Computed values

zinc-blende ZnS (F-43m)
functional: r2SCAN meta-GGA
calculated band gap: 2.7 eV
experiment: band gap 3.8 eV (zincblende, direct)

cubic Sn3SiC4 (#215), under biaxial strain of -1.2% in the (001) plane
functional: PET-OMat-S (machine-learned potential)
strain energy: 3.454 meV/atom
direction-averaged in-plane stress σ_ip (positive for tension): -3.180 GPa